2H-AlN, boron–lithium defect pair (B_Al–Li_Al), q = 0, S = 1, approximate C1 symmetry; DD-PBE0 on HSE06 geometries; net spin on all the Al atoms: 0.01 electrons; net spin on all the B atoms: -0.01 electrons; net spin on all the Li atoms: 0.06 electrons; net spin on all the N atoms: 1.95 electrons
sapphire (Al2O3), interstitial ruthenium, -1 charge state, S = 1/2, symmetry close to C1; PBEsol on HSE06 geometries (remark: this charge is never the stable one); net spin on all the Al atoms: 0.07 electrons; net spin on all the O atoms: 0.27 electrons; net spin on all the Ru atoms: 0.66 electrons